crystal, method, remark, log10 k_fwd (s⁻¹) at 200 °C, log10 k_fwd (s⁻¹) at 300 °C, log10 k_fwd (s⁻¹) at 400 °C, log10 of the backward rate constant in site⁻¹ s⁻¹ at 300 °C and unit coverages
splitting of CH2CH2NCH2* into C2H4* and CH2N* on the Ni2Al3(10-11) surface with aluminum as the outermost layer, harmonic transition-state theory on RPBE//rev-vdW-DF2, -, 4.6, 6.3, 7.4, -3.0
CH3NH(ads) → CH2NH(ads) + H(ads) on tetragonal MoSi2(110) (Mo/Si termination), harmonic transition-state theory on rev-vdW-DF2, this method missed its lab check on barriers, 4.3, 5.7, 6.7, 4.1